Calculated properties

optB88-vdW//rev-vdW-DF2 run on reaction MoCp2Cl2* → Mo(cyclo[CCHCHCHCH])CpCl2* + H* on Mo(110) precovered with 11.4 H per nm², lateral cell area: 1.75 nm² (remark: the same calculation in rev-vdW-DF2 missed its lab check on clean surfaces' barriers; it binds differently on the clean surface) finished: energy of the transition state less that on the clean surface, both relative to the gas = 1.03 eV
PBEsol (partly with r²SCAN force constants) + T-matrix and Boltzmann transport run on zinc-blende gallium antimonide (F4̄3m, cubic), point defect Er_{Ga}, neutral charge state, relaxed off-site Er, interstitial-vacancy-like configuration (remark: the same calculation in r2SCAN missed its lab check; from a small supercell, whose images affect the defect strongly; the host's gap nearly or wholly closes in this functional) finished: lattice thermal conductivity at 300 K (1e17 defects/cm³) = 29.6 W/(m K), lattice thermal conductivity at 300 K (1e18 defects/cm³) = 27.2 W/(m K), lattice thermal conductivity at 300 K (1e19 defects/cm³) = 19.4 W/(m K), lattice thermal conductivity at 300 K (1e20 defects/cm³) = 9.48 W/(m K), lattice thermal conductivity at 300 K (1e21 defects/cm³) = 3.68 W/(m K)
LC-ωPBE-D3(BJ)/SMD//B3LYP-D4 run on oxidation of the Ge-Si bond in the SiGe cluster model Ge(SiH₃)(OH)F-SiH₃ by aqueous peracetic acid, extra explicit H2O: 3, etchant: 1 mol/L, reaction type: multistep oxidation (remark: this method missed its lab check) finished: Gibbs energy of the reactant complex relative to the separated reactants (25 °C) = 15.6 kJ/mol, Gibbs energy of the first transition state relative to the separated reactants (Si-O forms and 3 H transfers, 25 °C) = 70.0 kJ/mol, Gibbs energy of the intermediate relative to the separated reactants (with the bond whole, 25 °C) = 59.9 kJ/mol, Gibbs energy of the second transition state relative to the separated reactants (Ge-O forms, Ge-Si breaks, O-O breaks and 2 H transfers, 25 °C) = 82.9 kJ/mol, Gibbs energy of the product complex relative to the separated reactants (25 °C) = -444.1 kJ/mol
LC-ωPBE-D3(BJ)/SMD//B3LYP-D4 with no outer waters run on [CuI(H₂O)₄]⁺(aq) + I⁻(aq) ⇌ [CuI₂(H₂O)₃](aq) + H₂O (remark: the same calculation in ωB97M-V/SMD missed its lab check; the method's mean absolute error on like measurements is 10.4 log units) finished: log10 of the binding constant at 25 °C = 6.8
r2SCAN meta-GGA run on cubic CoSi₂ (cobalt disilicide) (Fm3̄m, cubic), point defect Oᵢ, alternative low-energy configuration, O coordinated to 2 Si and 2 Co, 1.33 Å from the closest Si site of the defect-free lattice (remark: not checked against measurements) finished: relative energy (above r2SCAN's most stable site, which has O next to 2 Si, host Co displaced off the lattice sites; without zero-point energy) = 0.04 eV
RPBE//rev-vdW-DF2 run on the reaction Ti(CH3CH(CH3)O)* → Ti* + CH3CH(CH3)O* on Si/Ti-terminated C54-TiSi2(131) (axes a < b < c) finished: activation barrier from the adsorbed reactant = 0.57 eV
RPBE on r²SCAN geometries run on hexagonal TaSi₂ (tantalum disilicide) (P6₂22, hexagonal), point defect La_{Ta}, rich limits from the elemental reference phases or the onset of spontaneous vacancy formation, neglecting secondary compound phases (remark: not checked against measurements) finished: solution energy (Ta-rich, La from bulk La) = 3.78 eV, solution energy (Si-rich, La from bulk La) = 2.45 eV
r²SCAN+rVV10 run on ZrCl₄ on fluorinated MgO(111) carrying 13.1 bridge-bonded F per nm², molecular adsorption, coverage 1.09 nm⁻² finished: deformation energy of the surface = 0.01 eV, deformation energy of the adsorbate = 0.00 eV, interaction energy of the deformed adsorbate and surface = -0.39 eV, nonlocal dispersion term of the adsorption energy = -0.29 eV, zero-point energy change on adsorption = 0.01 eV, highest harmonic wavenumber of the adsorbate = 425 cm-1
r²SCAN+rVV10 run on perovskite SrZrO3 with 2 Hf for Zr in 8 formula units, one quasi-random cell, stress-free, space group P21/m, pseudocubic axes a ≤ b ≤ c (remark: this method missed its lab check) finished: soft-mode frequency along a = 133 cm-1, soft-mode frequency along b = 144 cm-1, soft-mode frequency along c = 144 cm-1, soft-mode share of the ionic permittivity along a = 0.23, soft-mode share of the ionic permittivity along b = 0.13, soft-mode share of the ionic permittivity along c = 0.13
r2SCAN meta-GGA run on gallium interstitial close to the amorphous Al₂O₃/amorphous InGa₃Zn₂O₈ interface, 1.8 Å into the amorphous InGa3Zn2O8 from interface 1, bonded to 4 O at charge +3, bonded to 3 O + 1 Zn at charge +1, Fermi level at the VBM of amorphous InGa3Zn2O8, against α-Ga (remark: one site in one model; includes a wider rearrangement of the stack; not converged with the cell's size; an unsure charge correction; its depth differs with its charge; not checked against measurements) finished: formation energy (charge +3) = -5.43 eV
r²SCAN with HSE06 band edges run on zircon-type ZrSiO₄, point defect Ce_{Zr} (remark: not checked against measurements) finished: highest stable charge = 0.00 e, lowest stable charge = -1 e
RPBE run on lateral Ru transport along the coincidence interface of the (111) face of Rh with the Si-terminated (111) face of 3C-SiC, commensurate 4:3 interface supercell, rotated 30°, SiC strained 0.7%/0.7% (remark: the same calculation in r2SCAN missed its lab check; an idealized interface; not relaxed in its magnetic state) finished: activation energy in the easiest direction minus the bulk's = -0.51 eV, activation energy in the easiest direction minus the bulk's, plus the segregation energy = -0.51 eV